Computed values

r²SCAN run on NbAs (space group I41md), -1.2% biaxial strain in the (100) plane finished: E_strained − E_unstrained = 4.254 meV/atom, mean biaxial stress (tension positive) = -3.296 GPa
PBEsol run on monoclinic Ga4O7Sr (space group No. 15), uniaxial strain ∥ [010]: +1.5%, transverse dimensions constant finished: E_strained − E_unstrained = 1.505 meV/atom, tension-positive uniaxial stress = 2.255 GPa
PBEsol run on Ba2BiNbO6 (space group R-3), +2% biaxial strain in the (0001) plane finished: E_strained − E_unstrained = 8.820 meV/atom, mean biaxial stress (tension positive) = 4.505 GPa
PBEsol run on monoclinic Ag2O6PV (space group No. 12), (010) biaxial strain, ε = -2% finished: E_strained − E_unstrained = 3.708 meV/atom, mean biaxial stress (tension positive) = -2.559 GPa